Simulation summary

WTa₄C₅ (space group C2/m, monoclinic)
functional: MACE-MPA-0 (machine-learned potential)
polycrystalline shear modulus in the Voigt-Reuss-Hill approximation: 193.2 GPa
E_VRH: 497.1 GPa
isotropic Poisson ratio (VRH): 0.286
longitudinal wave speed c_L in a polycrystal: 6.661 km s⁻¹
transverse wave speed c_T in a polycrystalline solid: 3.645 km s⁻¹
Debye temperature from elastic constants: 543.3 K

VTiO₄ (space group P2₁2₁2₁, orthorhombic)
functional: MACE-MPA-0 (machine-learned potential)
transverse wave speed c_T in a polycrystalline solid: 4.060 km s⁻¹
Debye temperature from elastic constants: 609.9 K

ordered Ta₀.₂Nb₁.₈C (space group P3m1, trigonal), Si-for-C substitution (Si_C) (site 5 of 5), with 20% silicon
functional: rMGGAC
DOS near E_F (about ±0.4 eV): 0.439 states/eV per atom

Al₄Bi₂O₉ (space group Pbam, orthorhombic), Cd-for-Al substitution (Cd_Al) (6-fold site), on 1 of 8 sublattice sites
functional: r2SCAN0
theoretical occupied-unoccupied gap: 0.000 eV

InZn₂Sc₃ (space group P4/mmm, tetragonal), Mg-for-In substitution (Mg_In), with 25% magnesium
functional: DFT (PBEsol)
DOS near E_F (about ±0.4 eV): 0.790 states/eV per atom

Co₃Rh₃MoTa (space group P6̄m2, hexagonal), neutral Mo-on-Co antisite (Mo_Co), 24 atoms per supercell
functional: hybrid DFT (HSE06)
DOS near E_F (about ±0.4 eV): 0.428 states/eV per atom
spin polarization near E_F: -18.62 %
net spin magnetic moment per cell: 13.34 μB
maximum local spin moment: 1.956 μB

rhombohedral USrO₄, (112̄0) surface plane, film thickness 5.8 Å
functional: hybrid DFT (HSE06)
γ_surf: 0.88 J/m²

Zr₃GeO₈ (space group P4̄3m, cubic)
functional: HISS
conduction-band effective mass: 2.06 mₑ

ReRa₂AgS₄O₂ (space group I4/mmm, tetragonal)
functional: OFR2
DOS near E_F (about ±0.4 eV): 0.346 states/eV per atom

TaYSr₂O₆ (space group I4/m, tetragonal)
functional: MACE-MPA-0 (machine-learned potential)
enthalpy of formation: -3.32 eV per atom

ScGaO₃ (space group R3c, rhombohedral)
functional: MACE-MPA-0 (machine-learned potential)
polycrystalline shear modulus in the Voigt-Reuss-Hill approximation: 75.16 GPa
E_VRH: 196.3 GPa
elastic stiffness coefficient c11: 303.6 GPa
elastic stiffness coefficient c12: 149.8 GPa
elastic stiffness coefficient c13: 99.68 GPa
elastic stiffness coefficient c33: 237.5 GPa

CoMo₅Nb₆ (space group Immm, orthorhombic), (001) surface plane, film thickness 6.7 Å
functional: DFT (r2SCAN)
DOS near E_F (about ±0.2 eV): 1.036 states/eV per atom
spin polarization near E_F: -2.12 %
maximum local spin moment: 1.753 μB

FeNi6 (space group I4/mmm), Li substituting for Ni (site 3 of 3), 3.33% Li
functional: DFT (r2SCAN)
DOS near E_F (about ±0.4 eV): 0.957 states/eV per atom
spin polarization near E_F: -68.92 %
net spin magnetic moment per cell: 33.45 μB
maximum local spin moment: 2.871 μB

Y2RuAgC (space group P4/mmm), S substituting for C, 1 in 6
functional: SOGGA11
DOS near E_F (about ±0.4 eV): 0.432 states/eV per atom

Cu₅Co₃ (space group R3̄m, rhombohedral), (112̄0) surface plane, film thickness 3.7 Å
functional: DFT (r2SCAN)
DOS near E_F (about ±0.2 eV): 0.575 states/eV per atom
maximum local spin moment: 2.094 μB

BiLa₁₄Mg (space group P4/mmm, tetragonal), neutral La vacancy (V_La) (site 5 of 5), 32-atom cell, chemical potentials of the pure elements
functional: MACE-MPA-0 (machine-learned potential)
formation energy: 1.23 eV